First-principles data

formula; symmetry; case; experimental value; functional; remark; formation energy [eV/atom]
ordered InGa0.5Al0.5Se3; P-6m2; -; -; MACE-MPA-0 (machine-learned potential); -; -0.49
ordered Ca0.5Sr0.5F2; P4/nmm; -; -; PBE+D3(BJ); -; -3.70
Cd1 Pb1 Se2; Pmn2_1; -; -; DFT (r2SCAN); doubtful: it includes the strain energy of another functional's geometry; -0.61
ScTaO4; C2/c; -; -; RPBE; doubtful: it includes the strain energy of another functional's geometry; -3.12
Al1 Fe2 Mo1; Fm-3m; -; -; DFT (PBEsol); -; -0.19
As1 C1 Hf2 Zr1; R3m; -; -; TPSS; -; -0.72
Ag1 In1 O1 S1; R3m; -; -; MACE-MPA-0 (machine-learned potential); -; -0.61
Al2 C4 Ti3 V3; P-3m1; -; -; PET-MAD-S 1.6 (machine-learned potential); -; -0.78
InAl2As2Sb; Imm2; -; -; DFT (LDA); -; -0.30
Pb1 Se2 Sn1 Te1; -; two-dimensional structure; -; rev-vdW-DF2; -; -0.22
Cl4 Mg1 Sr1; Cmc2_1; -; -; PW91; doubtful: it includes the strain energy of another functional's geometry; -2.20
As1 Ga1 In1 N1; R3m; -; -; DFT (LDA); doubtful: it includes the strain energy of another functional's geometry; -0.19
Cd3 O10 Se3; P2_1; -; -; WC; doubtful: it includes the strain energy of another functional's geometry; -0.96
Co1 In1 Nb2 S2; Pm; -; -; DFT (PBEsol); -; -0.57
Al3 Cu1 Ir1; P3m1; -; -; DFT (PBE); doubtful: it includes the strain energy of another functional's geometry; -0.57
ZrSiO4 (zirconium silicate); P-42_1m; -; ZrSiO4 (zircon, I41/amd): formation enthalpy -2033.4 kJ/mol, or -3.5125 eV/atom; MACE-MPA-0 (machine-learned potential); -; -2.98
Co2Si (dicobalt silicide); P6_3/mmc; -; Co2Si (Pnma): formation enthalpy -115 kJ/mol (298 K); MACE-MPA-0 (machine-learned potential); -; -0.39
ordered Mg0.375Zn0.625O; Pm; -; -; DFT (PBEsol); doubtful: it includes the strain energy of another functional's geometry; -1.95
PbSnPBi; R3m; -; -; AM05+SOC; doubtful: it includes the strain energy of another functional's geometry; 0.26
L10 NiCu; -; -; -; DFT (PBE); -; 0.05
MnCu7Sb4; Amm2; -; -; SCAN; doubtful: it includes the strain energy of another functional's geometry; -0.01
ordered K0.25Li0.75H2N; I-4; -; -; DFT (PBEsol); -; -0.53
ordered In1.5Al0.5BN3; Amm2; -; -; rev-vdW-DF2; -; 0.34
C2 Si1 Zr1; P3m1; -; -; rev-vdW-DF2; doubtful: it includes the strain energy of another functional's geometry; -0.08